ScInN2 (space group P1, No. 1), neutral Sc_i center, supercell of 24 atoms by r2SCAN => maximum host-atom displacement Δr_max 1.826 angstrom
Y2Co3Ge (space group R-3m, No. 166), neutral C_i center, supercell of 24 atoms by r2SCAN => maximum host-atom displacement Δr_max 0.421 angstrom
In7P3As4 (space group Imm2, No. 44), neutral Cu_i center, supercell of 28 atoms by r2SCAN => maximum host-atom displacement Δr_max 0.129 angstrom
BaNbAs (space group P4/nmm, No. 129), neutral O_i center, supercell of 24 atoms by r2SCAN => maximum host-atom displacement Δr_max 0.388 angstrom
FrSrF3 (space group Pm-3m, No. 221), neutral Kr_i center, supercell of 35 atoms by r2SCAN => maximum host-atom displacement Δr_max 0.829 angstrom
Ag5Hg4P8Cl5 (space group C2/m, No. 12), neutral Cu_i center, supercell of 44 atoms by r2SCAN => maximum host-atom displacement Δr_max 1.063 angstrom
Mg2Zn5STe6 (space group R3m), neutral S-on-Te antisite (site 1 of 6), 42-atom cell by HSE06 (remark: doubtful: the cells may differ in a second way, such as a distortion that only some of them made, so their differences needn't come from the stated change) => maximum host-atom displacement Δr_max 0.519 angstrom
Fr2NaInBr6 (space group Fm-3m), neutral Fr interstitial, 30-atom cell by r2SCAN => maximum host-atom displacement Δr_max 0.641 angstrom
Rb2AgCuBr4Cl2 (space group I4/mmm, No. 139), neutral Cu_Ag center, supercell of 40 atoms by r2SCAN => maximum host-atom displacement Δr_max 0.250 angstrom
Ta2Pt9Al (space group P4/mmm), neutral C interstitial, 24-atom cell by r2SCAN => maximum host-atom displacement Δr_max 0.111 angstrom
Hf4Nb2Al3C3 (space group C2/c), neutral C interstitial, 24-atom cell by r2SCAN (remark: doubtful: the cell, or its vacuum, may be too small for this result) => maximum host-atom displacement Δr_max 1.463 angstrom
MoCr4Pt (space group F-43m, No. 216), neutral H_i center, supercell of 24 atoms by r2SCAN => maximum host-atom displacement Δr_max 0.123 angstrom
Zr4Zn3Al (space group P4/mmm, No. 123), neutral B_i center, supercell of 32 atoms by r2SCAN => maximum host-atom displacement Δr_max 0.134 angstrom
Cs2UO4 (space group Cmmm, No. 65), neutral v_U center, supercell of 28 atoms by PBEsol => maximum host-atom displacement Δr_max 1.288 angstrom
Hf3TiS4Se4 (space group P-3m1, No. 164), neutral O_i center, supercell of 36 atoms by r2SCAN+D3(BJ) => maximum host-atom displacement Δr_max 2.398 angstrom
NiRhF6 (space group P312, No. 149), neutral F_i center, supercell of 24 atoms by r2SCAN => maximum host-atom displacement Δr_max 1.530 angstrom